Computed values

| compound | symmetry | theory | heat of formation [eV/atom] |
|---|---|---|---|
| manganese iron boride Mn2FeB2 | P4/mbm, #127 | r²SCAN | -0.34 |